Relaxed structures from a DFT study of a neutral N atom on P's site in clean GaP(110)

They can include metastable forms and reference structures, such as a clean host or a free molecule. Learned potentials proposed many of the starting structures, and made any amorphous part.

A slab (Ga54H12NP53), relaxed in r2SCAN+rVV10 with the first 24 atoms held:
120
Lattice="11.5332 0 0 0 10.8736 0 0 0 30" pbc="T T F"
H 1.922 3.625 6
H 5.767 3.625 6
H 9.611 3.625 6
H 1.922 9.062 6
H 5.767 9.062 6
H 9.611 9.062 6
H 0 0.534 6.114
H 3.844 0.534 6.114
H 7.689 0.534 6.114
H 0 5.97 6.114
H 3.844 5.97 6.114
H 7.689 5.97 6.114
P 0 1.359 7.282
P 3.844 1.359 7.282
P 7.689 1.359 7.282
Ga 1.922 2.718 7.282
Ga 5.767 2.718 7.282
Ga 9.611 2.718 7.282
P 0 6.796 7.282
P 3.844 6.796 7.282
P 7.689 6.796 7.282
Ga 1.922 8.155 7.282
Ga 5.767 8.155 7.282
Ga 9.611 8.155 7.282
P 1.922 4.009 9.222
P 5.767 4.009 9.222
P 9.611 4.008 9.224
Ga 0 5.367 9.168
Ga 3.844 5.367 9.167
Ga 7.689 5.367 9.168
P 1.922 9.444 9.223
P 5.767 9.444 9.223
P 9.611 9.444 9.223
Ga 0 10.804 9.168
Ga 3.844 10.803 9.165
Ga 7.689 10.804 9.168
P 0 1.286 11.103
P 3.844 1.287 11.096
P 7.689 1.286 11.103
Ga 1.922 2.646 11.131
Ga 5.767 2.646 11.131
Ga 9.611 2.646 11.134
P -0.001 6.723 11.104
P 3.844 6.724 11.102
P 7.689 6.723 11.104
Ga 1.921 8.082 11.133
Ga 5.768 8.082 11.133
Ga 9.611 8.083 11.134
P 1.921 4.007 13.045
P 5.768 4.007 13.045
P 9.611 4.006 13.05
Ga -0.001 5.365 13.034
Ga 3.844 5.365 13.03
Ga 7.69 5.365 13.034
P 1.921 9.444 13.047
P 5.768 9.444 13.047
P 9.611 9.444 13.049
Ga -0.001 10.804 13.033
Ga 3.844 10.801 13.021
Ga 7.69 10.804 13.033
P 3.844 1.287 14.942
P 7.691 1.286 14.963
P 11.531 1.286 14.963
Ga 1.921 2.644 14.96
Ga 5.768 2.644 14.96
Ga 9.611 2.65 14.971
P 3.844 6.724 14.956
P 7.691 6.721 14.964
P 11.531 6.721 14.964
Ga 1.919 8.079 14.962
Ga 5.77 8.079 14.962
Ga 9.611 8.082 14.966
P 1.921 4.014 16.873
P 5.767 4.014 16.873
P 9.611 4.014 16.892
Ga 0.001 5.376 16.903
Ga 3.844 5.372 16.886
Ga 7.687 5.376 16.903
P 1.919 9.445 16.876
P 5.77 9.445 16.876
P 9.611 9.438 16.888
Ga 3.844 10.8 16.862
Ga 7.691 10.805 16.895
Ga 11.531 10.805 16.895
P 0.005 1.276 18.827
P 3.844 1.268 18.779
P 7.684 1.276 18.827
Ga 1.931 2.648 18.776
Ga 5.757 2.648 18.776
Ga 9.611 2.638 18.797
P 3.844 6.724 18.815
Ga 1.928 8.093 18.795
Ga 5.761 8.093 18.795
Ga 9.611 8.069 18.8
P 0.01 6.706 18.853
P 7.679 6.706 18.853
P 1.948 4.008 20.726
P 5.741 4.008 20.726
P 9.611 3.998 20.744
P 1.94 9.473 20.74
P 5.749 9.473 20.74
P 9.611 9.46 20.726
Ga 0.009 5.353 20.833
Ga 3.845 5.393 20.781
Ga 7.68 5.353 20.833
Ga 0.007 10.811 20.801
Ga 7.682 10.811 20.802
Ga 3.845 10.869 20.804
Ga 2.133 2.158 22.144
Ga 5.556 2.158 22.144
N 3.844 1.359 22.17
Ga 1.923 7.707 22.245
Ga 5.766 7.707 22.245
Ga 9.611 7.707 22.243
Ga 9.611 2.247 22.286
P 0.103 1.13 22.84
P 7.586 1.13 22.84
P 3.844 6.57 22.847
P 0.001 6.58 22.864
P 7.688 6.58 22.864

A slab (Ga54H12NP53), relaxed in r2SCAN+rVV10 with the first 24 atoms held:
120
Lattice="11.5332 0 0 0 10.8736 0 0 0 30" pbc="T T F"
H 1.922 3.625 6
H 5.767 3.625 6
H 9.611 3.625 6
H 1.922 9.062 6
H 5.767 9.062 6
H 9.611 9.062 6
H 0 0.534 6.114
H 3.844 0.534 6.114
H 7.689 0.534 6.114
H 0 5.97 6.114
H 3.844 5.97 6.114
H 7.689 5.97 6.114
P 0 1.359 7.282
P 3.844 1.359 7.282
P 7.689 1.359 7.282
Ga 1.922 2.718 7.282
Ga 5.767 2.718 7.282
Ga 9.611 2.718 7.282
P 0 6.796 7.282
P 3.844 6.796 7.282
P 7.689 6.796 7.282
Ga 1.922 8.155 7.282
Ga 5.767 8.155 7.282
Ga 9.611 8.155 7.282
P 1.922 4.008 9.221
P 5.767 4.006 9.226
P 9.611 4.008 9.221
Ga 0 5.368 9.167
Ga 3.845 5.366 9.165
Ga 7.688 5.366 9.165
P 1.923 9.444 9.224
P 5.767 9.445 9.222
P 9.61 9.444 9.224
Ga 0 10.803 9.168
Ga 3.844 10.804 9.168
Ga 7.689 10.804 9.168
P 0 1.285 11.103
P 3.844 1.288 11.102
P 7.69 1.288 11.102
Ga 1.92 2.647 11.13
Ga 5.767 2.646 11.14
Ga 9.613 2.647 11.13
P 0 6.725 11.101
P 3.844 6.721 11.098
P 7.689 6.721 11.098
Ga 1.923 8.083 11.135
Ga 5.767 8.081 11.13
Ga 9.61 8.083 11.136
P 1.917 4.006 13.044
P 9.616 4.006 13.044
Ga 0 5.374 13.034
Ga 3.843 5.361 13.024
Ga 7.69 5.361 13.024
P 5.767 9.445 13.041
Ga 0 10.801 13.033
Ga 3.845 10.803 13.03
Ga 7.689 10.803 13.03
P 5.767 4.004 13.061
P 1.923 9.445 13.051
P 9.61 9.445 13.051
P 3.843 6.727 14.941
P 7.69 6.727 14.941
P 0 1.264 14.973
P 3.842 1.288 14.958
P 7.691 1.288 14.958
Ga 1.914 2.639 14.957
Ga 5.767 2.638 14.983
Ga 9.619 2.639 14.957
P 0 6.737 14.963
Ga 1.929 8.092 14.975
Ga 5.767 8.085 14.956
Ga 9.604 8.092 14.975
P 1.92 4.003 16.867
P 5.767 4.024 16.893
P 9.614 4.003 16.866
Ga 0 5.37 16.883
Ga 3.842 5.373 16.86
Ga 7.691 5.373 16.861
P 1.954 9.441 16.91
P 9.579 9.441 16.91
P 5.767 9.453 16.87
Ga 0 10.768 16.908
Ga 3.866 10.836 16.905
Ga 7.667 10.836 16.904
P 0 1.232 18.834
P 3.882 1.319 18.841
P 7.651 1.319 18.84
Ga 1.913 2.613 18.762
Ga 9.62 2.612 18.762
P 0 6.733 18.807
P 3.886 6.665 18.816
P 7.647 6.665 18.816
Ga 1.957 8.061 18.822
Ga 5.767 8.086 18.771
Ga 9.577 8.061 18.822
Ga 5.767 2.806 18.901
P 1.969 4.026 20.646
N 5.767 4.013 20.556
P 9.564 4.026 20.645
Ga 4.088 5.177 20.692
Ga 7.445 5.177 20.692
Ga 0 5.367 20.741
P 5.767 9.455 20.725
P 1.955 9.44 20.768
P 9.579 9.44 20.768
Ga 0 10.775 20.834
Ga 3.864 10.852 20.816
Ga 7.67 10.852 20.816
Ga 5.767 2.591 21.905
Ga 1.908 2.305 22.178
Ga 9.625 2.305 22.177
Ga 1.958 7.58 22.174
Ga 5.767 7.648 22.179
Ga 9.574 7.579 22.173
P 3.944 1.376 22.732
P 7.589 1.376 22.732
P 3.905 6.414 22.726
P 7.627 6.414 22.726
P 0 1.174 22.838
P 0 6.514 22.809

A slab (Ga54H12NP53), relaxed in r2SCAN+rVV10 with the first 24 atoms held:
120
Lattice="11.5332 0 0 0 10.8736 0 0 0 30" pbc="T T F"
H 1.922 3.625 6
H 5.767 3.625 6
H 9.611 3.625 6
H 1.922 9.062 6
H 5.767 9.062 6
H 9.611 9.062 6
H 0 0.534 6.114
H 3.844 0.534 6.114
H 7.689 0.534 6.114
H 0 5.97 6.114
H 3.844 5.97 6.114
H 7.689 5.97 6.114
P 0 1.359 7.282
P 3.844 1.359 7.282
P 7.689 1.359 7.282
Ga 1.922 2.718 7.282
Ga 5.767 2.718 7.282
Ga 9.611 2.718 7.282
P 0 6.796 7.282
P 3.844 6.796 7.282
P 7.689 6.796 7.282
Ga 1.922 8.155 7.282
Ga 5.767 8.155 7.282
Ga 9.611 8.155 7.282
P 1.923 4.005 9.222
P 5.766 4.005 9.222
P 9.611 4.009 9.221
Ga 0.002 5.366 9.167
Ga 3.844 5.364 9.165
Ga 7.687 5.366 9.167
P 1.922 9.448 9.222
P 5.767 9.448 9.222
P 9.611 9.445 9.222
Ga 3.844 10.807 9.178
Ga 7.69 10.805 9.167
Ga 11.532 10.805 9.167
P 3.844 1.282 11.128
P 7.693 1.286 11.103
P 11.529 1.286 11.103
Ga 1.922 2.642 11.131
Ga 5.767 2.642 11.131
Ga 9.611 2.654 11.134
P 0.002 6.725 11.099
P 3.844 6.724 11.094
P 7.686 6.725 11.099
Ga 1.924 8.084 11.128
Ga 5.765 8.084 11.128
Ga 9.611 8.08 11.128
P 1.924 4.01 13.037
P 5.765 4.011 13.037
P 9.611 4.023 13.047
Ga 0.009 5.377 13.035
Ga 3.844 5.371 13.023
Ga 7.68 5.377 13.035
P 1.922 9.444 13.042
P 5.767 9.444 13.042
Ga 7.694 10.794 13.028
Ga 11.528 10.794 13.028
P 9.611 9.422 13.051
Ga 3.844 10.797 13.071
P 0.003 1.281 14.946
P 7.686 1.281 14.946
Ga 1.928 2.641 14.941
Ga 5.76 2.641 14.941
Ga 9.611 2.632 14.941
P 3.844 1.286 15.014
P 0.031 6.718 14.978
P 3.844 6.728 14.952
P 7.658 6.718 14.978
Ga 9.611 8.048 14.969
Ga 1.946 8.115 14.975
Ga 5.743 8.115 14.975
P 1.963 3.945 16.885
P 5.725 3.945 16.885
P 9.611 3.994 16.852
Ga 0.024 5.317 16.888
Ga 7.664 5.317 16.888
Ga 3.844 5.354 16.864
P 9.611 9.44 16.858
P 1.964 9.507 16.89
P 5.725 9.507 16.89
Ga -0.001 10.798 16.879
Ga 7.689 10.798 16.879
Ga 3.844 0.103 17.092
N 3.844 1.296 18.741
Ga 2.16 2.47 18.739
Ga 5.529 2.47 18.739
Ga 1.915 8.07 18.735
Ga 5.773 8.07 18.735
P 0.056 1.28 18.794
P 7.632 1.28 18.794
Ga 9.611 2.64 18.76
P 0.003 6.696 18.782
P 3.844 6.705 18.791
P 7.685 6.696 18.782
Ga 9.611 8.062 18.752
Ga 3.845 0.122 20.428
P 1.966 3.962 20.627
P 5.723 3.962 20.627
P 1.961 9.524 20.594
P 5.728 9.524 20.594
P 9.611 4.01 20.691
Ga 0.032 5.338 20.728
Ga 7.657 5.338 20.728
P 9.611 9.453 20.675
Ga 3.845 5.374 20.776
Ga 0.001 10.811 20.752
Ga 7.688 10.811 20.752
Ga 1.963 7.779 22.133
Ga 5.725 7.779 22.132
Ga 1.915 2.256 22.18
Ga 5.774 2.256 22.18
Ga 9.611 2.255 22.209
Ga 9.611 7.673 22.155
P 3.844 1.07 22.614
P 0.051 6.603 22.739
P 7.638 6.603 22.739
P 0.003 1.124 22.814
P 7.686 1.124 22.814
P 3.844 6.619 22.793

A slab (Ga54H12NP53), relaxed in r2SCAN+rVV10 with the first 24 atoms held:
120
Lattice="11.5332 0 0 0 10.8736 0 0 0 30" pbc="T T F"
H 1.922 3.625 6
H 5.767 3.625 6
H 9.611 3.625 6
H 1.922 9.062 6
H 5.767 9.062 6
H 9.611 9.062 6
H 0 0.534 6.114
H 3.844 0.534 6.114
H 7.689 0.534 6.114
H 0 5.97 6.114
H 3.844 5.97 6.114
H 7.689 5.97 6.114
P 0 1.359 7.282
P 3.844 1.359 7.282
P 7.689 1.359 7.282
Ga 1.922 2.718 7.282
Ga 5.767 2.718 7.282
Ga 9.611 2.718 7.282
P 0 6.796 7.282
P 3.844 6.796 7.282
P 7.689 6.796 7.282
Ga 1.922 8.155 7.282
Ga 5.767 8.155 7.282
Ga 9.611 8.155 7.282
P 1.919 4.007 9.222
P 5.767 4 9.242
P 9.614 4.007 9.222
Ga 0 5.373 9.169
Ga 3.846 5.362 9.165
Ga 7.687 5.362 9.165
P 1.924 9.447 9.22
P 5.767 9.447 9.218
P 9.609 9.447 9.22
Ga 0 10.802 9.164
Ga 3.846 10.805 9.166
Ga 7.687 10.805 9.167
P 0 1.266 11.106
P 3.845 1.287 11.101
P 7.689 1.287 11.101
Ga 1.917 2.638 11.127
Ga 9.616 2.638 11.127
P 0 6.739 11.1
P 3.846 6.725 11.092
P 7.687 6.725 11.092
Ga 1.932 8.093 11.134
Ga 5.767 8.086 11.123
Ga 9.601 8.093 11.134
Ga 5.767 2.642 11.171
P 1.924 4.003 13.031
P 9.609 4.003 13.031
Ga 0 5.355 13.008
Ga 3.851 5.362 13.01
Ga 7.682 5.362 13.01
P 5.767 9.448 13.036
Ga 0 10.766 13.034
Ga 3.869 10.835 13.046
Ga 7.664 10.835 13.046
P 5.767 4.008 13.103
P 1.954 9.438 13.063
P 9.579 9.438 13.063
P 0 1.275 14.935
Ga 1.92 2.634 14.944
Ga 9.613 2.633 14.944
P 0 6.711 14.931
Ga 5.767 8.066 14.931
P 3.887 1.349 14.974
P 7.647 1.349 14.974
P 3.888 6.655 14.97
P 7.645 6.655 14.97
Ga 1.95 8.03 14.959
Ga 9.583 8.03 14.959
Ga 5.767 2.82 15.168
P 1.978 4.01 16.838
N 5.767 4.007 16.825
P 9.555 4.01 16.837
Ga 4.083 5.185 16.846
Ga 7.45 5.185 16.846
P 1.932 9.434 16.833
P 5.767 9.441 16.835
P 9.601 9.434 16.833
Ga 3.845 10.805 16.847
Ga 7.688 10.805 16.847
Ga 0 5.359 16.853
Ga 0 10.782 16.85
Ga 5.767 2.817 18.469
P 3.889 1.343 18.717
P 7.644 1.343 18.717
Ga 1.92 2.637 18.727
Ga 9.614 2.636 18.727
P 3.888 6.64 18.733
P 7.645 6.64 18.733
Ga 1.952 8.026 18.7
Ga 9.581 8.026 18.699
Ga 5.767 8.062 18.731
P 0 1.267 18.768
P 0 6.699 18.778
P 5.767 4.02 20.536
P 1.959 9.459 20.607
P 5.767 9.459 20.642
P 9.574 9.459 20.607
P 1.921 4.015 20.665
P 9.612 4.015 20.665
Ga 3.853 5.374 20.745
Ga 7.681 5.374 20.745
Ga 0 10.782 20.717
Ga 3.873 10.858 20.701
Ga 7.66 10.858 20.701
Ga 0 5.376 20.761
Ga 5.766 2.277 22.086
Ga 1.917 2.251 22.166
Ga 9.616 2.251 22.166
Ga 1.942 7.731 22.156
Ga 5.767 7.717 22.173
Ga 9.592 7.731 22.155
P 0 1.101 22.771
P 3.861 1.15 22.765
P 7.672 1.15 22.765
P 0 6.629 22.774
P 3.848 6.581 22.785
P 7.685 6.581 22.785

A slab (Ga54H12NP53), relaxed in r2SCAN+rVV10 with the first 24 atoms held:
120
Lattice="11.5332 0 0 0 10.8736 0 0 0 30" pbc="T T F"
H 1.922 3.625 6
H 5.767 3.625 6
H 9.611 3.625 6
H 1.922 9.062 6
H 5.767 9.062 6
H 9.611 9.062 6
H 0 0.534 6.114
H 3.844 0.534 6.114
H 7.689 0.534 6.114
H 0 5.97 6.114
H 3.844 5.97 6.114
H 7.689 5.97 6.114
P 0 1.359 7.282
P 3.844 1.359 7.282
P 7.689 1.359 7.282
Ga 1.922 2.718 7.282
Ga 5.767 2.718 7.282
Ga 9.611 2.718 7.282
P 0 6.796 7.282
P 3.844 6.796 7.282
P 7.689 6.796 7.282
Ga 1.922 8.155 7.282
Ga 5.767 8.155 7.282
Ga 9.611 8.155 7.282
P 1.926 4.006 9.214
P 9.607 4.006 9.214
Ga 0 5.353 9.151
Ga 3.855 5.36 9.152
Ga 7.678 5.36 9.152
P 1.95 9.438 9.234
P 5.767 9.447 9.218
P 9.583 9.438 9.234
Ga 0 10.777 9.162
Ga 3.868 10.831 9.182
Ga 7.665 10.831 9.182
P 5.767 4.001 9.26
P 0 1.275 11.077
P 3.886 1.345 11.116
P 7.648 1.345 11.116
Ga 1.92 2.631 11.115
Ga 9.613 2.631 11.115
P 0 6.713 11.074
P 3.889 6.655 11.114
P 7.644 6.655 11.114
Ga 1.951 8.033 11.127
Ga 9.582 8.033 11.127
Ga 5.767 8.066 11.107
Ga 5.767 2.815 11.326
P 1.978 4.006 13.004
N 5.767 4 12.987
P 9.555 4.006 13.005
Ga 4.083 5.179 12.988
Ga 7.45 5.179 12.988
Ga 0 5.353 12.99
P 1.933 9.431 13.002
P 5.767 9.44 13.007
P 9.6 9.431 13.002
Ga 0 10.776 12.99
Ga 3.845 10.802 12.989
Ga 7.688 10.802 12.989
Ga 5.767 2.817 14.649
P 0 1.276 14.9
P 3.886 1.349 14.857
P 7.647 1.349 14.857
Ga 1.92 2.634 14.898
Ga 9.613 2.634 14.898
P 0 6.709 14.906
P 3.889 6.652 14.862
P 7.644 6.652 14.863
Ga 1.951 8.028 14.877
Ga 9.582 8.028 14.877
Ga 5.767 8.064 14.91
P 5.767 4.01 16.715
P 1.924 4.005 16.81
P 9.609 4.005 16.81
Ga 0 5.359 16.834
Ga 3.852 5.365 16.826
Ga 7.682 5.365 16.827
P 1.954 9.441 16.77
P 5.767 9.45 16.803
P 9.579 9.441 16.77
Ga 0 10.77 16.805
Ga 3.869 10.838 16.789
Ga 7.664 10.838 16.789
Ga 5.767 2.635 18.636
P 0 1.25 18.742
P 3.845 1.273 18.741
P 7.688 1.273 18.741
Ga 1.916 2.633 18.706
Ga 9.617 2.633 18.706
P 0 6.734 18.744
P 3.846 6.717 18.749
P 7.687 6.717 18.749
Ga 1.933 8.095 18.697
Ga 5.767 8.087 18.713
Ga 9.6 8.095 18.697
P 1.917 4.022 20.63
P 5.767 4.019 20.575
P 9.617 4.022 20.631
P 1.927 9.459 20.639
P 5.767 9.456 20.648
P 9.607 9.459 20.639
Ga 0 5.394 20.721
Ga 3.845 5.377 20.717
Ga 7.688 5.377 20.717
Ga 0 10.815 20.734
Ga 3.848 10.822 20.728
Ga 7.686 10.822 20.728
Ga 5.766 2.287 22.124
Ga 1.919 2.28 22.158
Ga 9.614 2.28 22.158
Ga 1.927 7.706 22.158
Ga 5.767 7.7 22.163
Ga 9.607 7.705 22.158
P 0 1.146 22.776
P 3.85 1.16 22.766
P 7.683 1.16 22.766
P 0 6.581 22.774
P 3.845 6.565 22.771
P 7.688 6.565 22.771
